We ran HSE on Pt substituting for Fe in L12 Fe3Ga (space group Pm-3m) (16.7% Pt) and found that its average DOS within approximately ±0.4 eV of the Fermi level is 0.352 states/eV per atom, its electron spin polarization in an energy window around EF is -32.78 %, its total magnetization of the cell is 14.61 Bohr magnetons and its largest atomic spin magnetic moment is 3.158 Bohr magnetons.
When Co_Ni (site 1 of 3) in Ni6Fe5Mn (space group No. 123) (8.33% Co) is calculated with r²SCAN+rVV10, the average DOS within approximately ±0.4 eV of the Fermi level is 0.672 states/eV per atom, the electron spin polarization in an energy window around EF is -58.57 %, the total magnetization of the cell is 45.62 Bohr magnetons and the largest atomic spin magnetic moment is 3.665 Bohr magnetons.
When neutral v_Fe in FeWV2 (space group No. 225) (32-atom cell) is calculated with GGA-PBEsol (remark: doubtful: the average over energy may be far from the value at the Fermi level itself, and can even change the other way), the average DOS within approximately ±0.4 eV of the Fermi level is 0.754 states/eV per atom.
We ran TASK on a neutral Y vacancy (next to 8 Cu and 4 Si) in Y2Cu3Si (space group Fmmm) (36-atom cell) and found that its average DOS within approximately ±0.4 eV of the Fermi level is 0.473 states/eV per atom.
We ran GFN1-xTB (tight binding) on a neutral Pt-on-Se antisite (site 3 of 4) in Pt5S5Se4Te (space group P3m1) (45-atom cell) and found that its average DOS within approximately ±0.4 eV of the Fermi level is 0.241 states/eV per atom.
We ran rev-vdW-DF2 on Mn2PtNi9 (space group Cmmm) and found that its average DOS within approximately ±0.4 eV of the Fermi level is 1.344 states/eV per atom, its electron spin polarization in an energy window around EF is -17.26 % and its largest atomic spin magnetic moment is 3.244 Bohr magnetons.
We ran GGA-PBEsol on neutral V_Cu in Cu2Pd7 (space group No. 162) (27-atom cell) and found that its average DOS within approximately ±0.4 eV of the Fermi level is 1.348 states/eV per atom.
When NbSi2 (space group No. 151) is calculated with r²SCAN+rVV10, the average DOS within approximately ±0.4 eV of the Fermi level is 0.301 states/eV per atom.
When Ga_Al (11-fold site) in Al5PtMg (space group No. 123) (1 in 20) is calculated with r²SCAN, the average DOS within approximately ±0.4 eV of the Fermi level is 0.308 states/eV per atom.
We ran DFT-LDA on Pb7SnIr2 (space group No. 8) and found that its average DOS within approximately ±0.4 eV of the Fermi level is 0.494 states/eV per atom.
When Cd_Zn (site 2 of 2) in ZnSbN (space group No. 8) (1 in 10) is calculated with r²SCAN+D3(BJ) (remark: doubtful: the cell isn't fully relaxed), the average DOS within approximately ±0.4 eV of the Fermi level is 0.171 states/eV per atom.
We ran HSE on a neutral Te vacancy (site 2 of 2) in Sc8Ge3BiTe4 (space group R-3m) (32-atom cell) and found that its average DOS within approximately ±0.4 eV of the Fermi level is 0.286 states/eV per atom.
When Cl substituting for Se (site 4 of 5) in Zr2Pt3Se10 (space group P-3m1) (1 in 30) is calculated with r²SCAN+rVV10, the average DOS within approximately ±0.4 eV of the Fermi level is 0.174 states/eV per atom.
We ran r²SCAN+SOC on a neutral Ge interstitial in La2ScGe2 (space group P4/mbm) (30-atom cell) and found that its average DOS within approximately ±0.4 eV of the Fermi level is 0.666 states/eV per atom.
We ran DFT-LDA on Au3Ag5 (space group No. 25) and found that its average DOS within approximately ±0.4 eV of the Fermi level is 0.279 states/eV per atom.
We ran BEEF-vdW on Al3Ir (space group No. 194) and found that its average DOS within approximately ±0.4 eV of the Fermi level is 0.228 states/eV per atom.
When CdAlPd6 (space group No. 123) is calculated with BLYP, the average DOS within approximately ±0.4 eV of the Fermi level is 0.795 states/eV per atom.
We ran r²SCAN on Zn_Sn (6-fold site) in Sn3RuLa (space group No. 107) (1 in 15) and found that its average DOS within approximately ±0.4 eV of the Fermi level is 0.468 states/eV per atom.
When L12 Fe3Pt (space group Pm-3m) is calculated with HSE, the average DOS within approximately ±0.4 eV of the Fermi level is 0.637 states/eV per atom, the electron spin polarization in an energy window around EF is -71.73 % and the largest atomic spin magnetic moment is 3.314 Bohr magnetons. In the lab, it shows an ordered moment of 2.7 μB (Cu3Au type, for Fe, 4.2 K, atomically ordered).
When W_Mo in Rh4Mo (space group No. 12) (1 in 6) is calculated with HSE, the average DOS within approximately ±0.4 eV of the Fermi level is 0.804 states/eV per atom.
We ran GGA-PBEsol on Mo_Pt in Al3Pt2 (space group No. 164) (1 in 18) and found that its average DOS within approximately ±0.4 eV of the Fermi level is 0.285 states/eV per atom.
When PtTiBa (space group No. 129) is calculated with HSE, the average DOS within approximately ±0.4 eV of the Fermi level is 0.887 states/eV per atom.
When TiHf3C2N2 (space group No. 12) is calculated with HSE, the average DOS within approximately ±0.4 eV of the Fermi level is 0.203 states/eV per atom.
We ran mBEEF on TiTaN (space group P3m1) and found that its average DOS within approximately ±0.4 eV of the Fermi level is 0.271 states/eV per atom.
When Pb_Si in GaPtSi (space group No. 216) (1 in 8) is calculated with HSE, the average DOS within approximately ±0.4 eV of the Fermi level is 0.270 states/eV per atom.
We ran SCAN+rVV10 on Hf_Ta in IrTaSi (space group No. 62) (12.5% Hf) and found that its average DOS within approximately ±0.4 eV of the Fermi level is 0.319 states/eV per atom.
When RhY3Si3 (space group No. 2) is calculated with r²SCAN, the average DOS within approximately ±0.4 eV of the Fermi level is 0.549 states/eV per atom.
We ran BEEF-vdW on PdV3Nb5 (space group No. 44) and found that its average DOS within approximately ±0.4 eV of the Fermi level is 1.105 states/eV per atom and its alloy formation enthalpy from the I4/mmm parent compounds Nb8Pd and V8Pd is 34.91 meV atom⁻¹.
We ran HSE on AuBi2As (space group R3m) and found that its average DOS within approximately ±0.4 eV of the Fermi level is 0.373 states/eV per atom.
We ran r²SCAN on neutral Ba_i in Zn4Mg6Ba (space group No. 187) (33-atom cell) and found that its average DOS within approximately ±0.4 eV of the Fermi level is 0.374 states/eV per atom.
We ran GGA-PBEsol on a neutral S vacancy (next to 2 Co and 2 Cu) in Co3Cu3S8 (space group R-3m) (28-atom cell) and found that its average DOS within approximately ±0.4 eV of the Fermi level is 0.535 states/eV per atom.
We ran DFT-LDA on a neutral Pt vacancy in CoPtNiSi3 (space group R3m) (24-atom cell) and found that its average DOS within approximately ±0.4 eV of the Fermi level is 0.506 states/eV per atom.